Calculated properties

MnNiAs (space group F-43m)
functional: r²SCAN
ε$_{misfit}$ for the best simple lattice match to MgAl$_{2}$O$_{4}$(001) without symmetry breaking: 1.9 %